Computed values

ZrC in Fm-3m, under (111)[11-2] shear, all other stress components relaxed by DFT (r2SCAN) → stored elastic energy under 1.4% shear deformation 1.4 meV atom⁻¹, stored elastic energy under 3.5% shear deformation 8.9 meV atom⁻¹, stored elastic energy under 7% shear deformation 35.8 meV atom⁻¹, stored elastic energy under 10.5% shear deformation 80.4 meV atom⁻¹, stored elastic energy under 14% shear deformation 142.1 meV atom⁻¹
Al<sub>2</sub>Pt in Fm-3m, fluorite-type structure, uniaxial strain normal to (111), lateral lattice fixed by DFT (r2SCAN) → stored elastic energy at 1.2% elongation 1.6 meV atom⁻¹, stored elastic energy at 3% elongation 9.7 meV atom⁻¹, stored elastic energy at 6% elongation 36.5 meV atom⁻¹, stored elastic energy at 9% elongation 78.2 meV atom⁻¹, stored elastic energy at 12% elongation 131.9 meV atom⁻¹, stored elastic energy at 15% elongation 194.7 meV atom⁻¹
Ru in P6<sub>3</sub>/mmc, ordered alloy with Ta on 1 of 16 Ru sites, Ru<sub>15</sub>Ta (P-6m2), uncharged cell, stretched in the [0001] direction with all other strains free to relax by DFT (r2SCAN) (remark: run without spin, though a magnetic state lies lower at the highest stress) → stored elastic energy at 11.2% elongation 231.0 meV atom⁻¹, stored elastic energy at 12.5% elongation 272.8 meV atom⁻¹, stored elastic energy at 15% elongation 351.6 meV atom⁻¹
InP in F-43m, ordered alloy with Mn on 1 of 8 In sites, In<sub>7</sub>MnP<sub>8</sub> (F-43m), uncharged cell, stretched in the [111] direction with all other strains free to relax by DFT (r2SCAN) → stored elastic energy at 15% elongation 153.3 meV atom⁻¹, stored elastic energy at 17.5% elongation 200.7 meV atom⁻¹, stored elastic energy at 20% elongation 248.7 meV atom⁻¹, stored elastic energy at 22.5% elongation 293.3 meV atom⁻¹
Cu in Fm-3m, ordered alloy with S on 1 of 16 Cu sites, neutral Cu15S cell of symmetry Im-3m, in tension along [110], other stresses relaxed by DFT (r2SCAN) → stored elastic energy at 10% elongation 22.3 meV atom⁻¹
GaN in F-43m, tensile loading in the [100] direction, uniaxial stress state by DFT (r2SCAN) → stored elastic energy at 30% elongation 665.7 meV atom⁻¹, stored elastic energy at 32.5% elongation 775.2 meV atom⁻¹
AlMo<sub>3</sub> in Pm-3n, Cr<sub>3</sub>Si structure, under uniaxial tensile stress along [100] by DFT (r2SCAN) (remark: past the first instability in r2SCAN) → stored elastic energy at 20% elongation 464.7 meV atom⁻¹, stored elastic energy at 22.5% elongation 552.9 meV atom⁻¹, stored elastic energy at 25% elongation 641.8 meV atom⁻¹, stored elastic energy at 27.5% elongation 730.8 meV atom⁻¹, stored elastic energy at 30% elongation 819.2 meV atom⁻¹, stored elastic energy at 32.5% elongation 906.3 meV atom⁻¹
AlAs in F-43m, compressed along the [100] axis, cell otherwise free to relax by DFT (r2SCAN) → strain energy at 0.8% compressive strain 0.4 meV atom⁻¹, strain energy at 2% compressive strain 2.2 meV atom⁻¹, strain energy at 4% compressive strain 8.8 meV atom⁻¹, strain energy at 6% compressive strain 19.3 meV atom⁻¹, strain energy at 8% compressive strain 33.5 meV atom⁻¹, strain energy at 10% compressive strain 50.9 meV atom⁻¹